According to BLYP, tetragonal Pt$_4$Si (P4/nmm) (remark: doubtful) has a DOS within ~0.2 eV of E$_F$ of 0.540 states/eV per atom.
According to SevenNet-l3i5 (machine-learned potential), the tetragonal YbCu$_2$Si$_2$ (1 0 0) surface (I4/mmm) (slab thickness = 5.9 Å) has a surface energy of 1.17 J/m^2.
At the r2SCAN level, substitutional Co on the Li site in tetragonal LiCa$_2$NTe (P4/mmm) (site fraction 1/6) shows a M$_{tot}$ per cell of 2.075 μB and a largest on-site spin moment of 1.890 μB.
At the HSE06 level, U4B3C5 (Pmm2) shows a calculated bandgap of 0.00 eV.
At the MS1 level, substitutional Au on the Zr site in rhombohedral Al$_4$Zr$_2$C$_5$ (R$\bar{3}$m) (site fraction 1/8) (remark: doubtful: it includes the strain energy of another functional's geometry) shows a substitution energy E$_{sub}$ of 6.73 eV.
According to PBEsol, the tetragonal Pd$_3$NiCu$_2$ (1 1 0) surface (P4/mmm) (slab thickness = 6.2 Å) has a net magnetization of 0.26 μB/atom.
According to r2SCAN, the rhombohedral Sc$_4$Rh$_2$CoPd (10$\bar{1}$0) surface (R$\bar{3}$m) (slab thickness = 6.5 Å) has a DOS within ~0.2 eV of E$_F$ of 0.615 states/eV per atom.
At the r2SCAN level, the tetragonal YGeS (1 0 1) surface (P4/nmm) (slab thickness = 17.2 Å) shows a mean nearest-neighbor separation of 2.660 Å, a geometric slab thickness excluding atomic radii of 16.80 Å and a closest atom–atom distance of 2.493 Å.
According to PET-MAD-S 1.6 (machine-learned potential), the zirconium sulfocarbide MAX phase (11$\bar{2}$0) surface (slab thickness = 8.5 Å) has a surface energy of 2.30 J/m^2.
At the HISS level, KNaPdSe2 (Cmc21) shows a calculated bandgap of 2.23 eV.
According to HSE06, substitutional Sn on the Ge site in rhombohedral Mg$_2$YCu$_2$Ge$_2$ (R$\bar{3}$m) (site fraction 1/8) (remark: doubtful: it includes the strain energy of another functional's geometry) has a substitution energy E$_{sub}$ of 0.43 eV.
At the LDA level, a neutral Ni-site vacancy in tetragonal UNi$_2$P$_2$ (I4/mmm) (periodic cell with 25 atoms) shows a DOS within ~0.4 eV of E$_F$ of 1.412 states/eV per atom, a spin polarisation near the Fermi level of 35.95 %, a M$_{tot}$ per cell of 6.497 μB and a largest on-site spin moment of 1.370 μB.
At the LAK level, Bi2O2Se (I4/mmm) shows a calculated widest DOS gap near the Fermi level E$_F$ of 1.075 eV and a calculated occupied-unoccupied gap of 1.075 eV.
At the PBEsol level, the (101) surface of Ra2TeH2 (I4/mmm) (4.2 Å film) shows a valence band maximum below the vacuum level of 3.13 eV.
At the r2SCAN level, a neutral Cu vacancy in IrCuIn4 (P4/mmm) (24-atom cell) shows an avg. 1NN radial relaxation around the defect (+ outward, − inward) of -0.012 Å and a largest host-atom relaxation distance of 0.018 Å.
At the r2SCAN+rVV10 level, pyrochlore manganese pyroantimonate (remark: not the ground state) shows a calculated occupied-unoccupied gap of 0.183 eV.